Calculated properties

r²SCAN+rVV10 gives Ba2NiSi3 (space group Pmm2) a density of electronic states g(E) within roughly 0.2 eV on either side of the Fermi level of 0.552 states/eV per atom.
DFT (r2SCAN) predicts that NaAgAu2Se2 (space group C2/m) has a density of 7.090 g/cm³, an average nearest-neighbor distance ⟨dNN⟩ of 2.544 Å, a lattice parameter a of 9.082 Å, a unit-cell parameter b of 7.249 Å, a c of 4.889 Å and a β (conventional cell) of 96.51 °.